Computed values

* rubidium vanadium chloride RbVCl$_6$ [C2/c], (112) surface plane: r2SCAN+rVV10 (remark: may be polar) E$_{surf}$ 0.2 J/m^2
* (101)-oriented beta-sodium metavanadate surface: r2SCAN+rVV10 (remark: perhaps lowered by a distortion) E$_{surf}$ 0.5 J/m^2
* HgZn2Te3 [Imm2], (312) surface: r²SCAN E$_{surf}$ 0.2 J/m^2
* Ti-Ni-Pd compound TiNiPd$_2$ [Cmcm], (010) surface plane, without spin polarization: r²SCAN E$_{surf}$ 2.1 J/m^2
* Ag-Hg compound Ag$_3$Hg [Pm$\bar{3}$m], (221) surface plane: r²SCAN E$_{surf}$ 0.8 J/m^2
* MnCoGe [Ima2], (231) surface: r²SCAN E$_{surf}$ 1.4 J/m^2
* HgTaS2 [R-3m], (0001) surface: r2SCAN+rVV10 E$_{surf}$ 0.2 J/m^2
* La-Zn-Al compound LaZn$_{10}$Al [I4$_1$/amd], (100) surface plane: r²SCAN E$_{surf}$ 1.1 J/m^2
* PbLaGaTiO6 [R3], (01-15) surface: r²SCAN E$_{surf}$ 1.1 J/m^2
* Mg-Ir-Al compound Mg$_3$Ir$_4$Al [Im$\bar{3}$m], (110) surface plane: GGA-PBEsol E$_{surf}$ 2.0 J/m^2
* cadmium beryllium selenide CdBe$_5$Se$_6$ [Cm], (101) surface plane: r²SCAN E$_{surf}$ 0.4 J/m^2
* (01$\bar{1}$1)-oriented ThYO$_2$N surface [P3m1]: r²SCAN E$_{surf}$ 1.1 J/m^2
* (111)-oriented Hg$_3$Te$_2$I$_2$ surface [Cmm2]: r2SCAN+rVV10 (remark: may be polar) E$_{surf}$ 0.3 J/m^2
* potassium scandium telluride KSc$_3$Te$_4$ [R$\bar{3}$m], (10$\bar{1}$1) surface plane: r²SCAN E$_{surf}$ 0.5 J/m^2
* (210)-oriented ordered Hg$_{0.25}$Zn$_{0.75}$Te surface [Pmn2$_1$]: r2SCAN+rVV10 E$_{surf}$ 0.3 J/m^2
* (210)-oriented CdSb$_2$O$_4$ surface [P4$_2$/mbc]: r²SCAN E$_{surf}$ 0.4 J/m^2
* neodymium zirconium chromium boride NdZrCrB$_6$ [Pbam], (311) surface plane: r²SCAN E$_{surf}$ 2.5 J/m^2
* V-Mo compound V$_2$Mo [P$\bar{3}$m1], (10$\bar{1}$0) surface plane: r²SCAN E$_{surf}$ 3.1 J/m^2
* Y-Zr-Ir compound Y$_4$ZrIr$_2$ [C2/c], (110) surface plane: r²SCAN E$_{surf}$ 1.2 J/m^2
* (101)-oriented ordered SnSb$_{0.5}$As$_{1.5}$ surface [Imm2]: r2SCAN+rVV10 E$_{surf}$ 0.5 J/m^2
* ($\bar{1}$22)-oriented AlGaZnCu$_2$Se$_5$ surface [P1]: r²SCAN E$_{surf}$ 0.5 J/m^2
* (010)-oriented SnGeAs$_3$P surface [P2]: r²SCAN E$_{surf}$ 0.1 J/m^2
* (01$\bar{1}$5)-oriented molybdenum difluoride dioxide surface [R32]: r²SCAN E$_{surf}$ 0.1 J/m^2
* magnesium hafnium titanium nitride Mg$_2$HfTiN$_4$ [R$\bar{3}$m], (01$\bar{1}$8) surface plane: GGA-PBEsol E$_{surf}$ 1.2 J/m^2
* CsTl3Sn4S6 [P21], (21-1) surface: r2SCAN+rVV10 E$_{surf}$ 0.3 J/m^2
* CrMnCo4GaSn [P4/mmm], (112) surface: r²SCAN E$_{surf}$ 2.0 J/m^2
* (001)-oriented In$_2$BeGeN$_4$ surface [I$\bar{4}$]: r2SCAN+rVV10 (remark: may be polar) E$_{surf}$ 2.5 J/m^2
* yttrium iron carbide Y$_{11}$Fe$_{12}$C$_{18}$ [I$\bar{4}$3m], (211) surface plane: r²SCAN E$_{surf}$ 2.0 J/m^2
* (10$\bar{1}$4)-oriented chromium dinitride surface [P6$_3$/mmc], without spin polarization: r²SCAN E$_{surf}$ 2.8 J/m^2
* rubidium bismuth fluoride RbBiF$_4$ [Ama2], (010) surface plane: r²SCAN E$_{surf}$ 0.2 J/m^2
* (0001)-oriented Mg$_2$SbN surface [P6$_3$/mmc]: r²SCAN E$_{surf}$ 1.0 J/m^2
* (10$\bar{1}$4)-oriented Y$_2$SbTe$_4$ surface [R$\bar{3}$m]: r2SCAN+rVV10 (remark: perhaps lowered by a distortion) E$_{surf}$ 0.1 J/m^2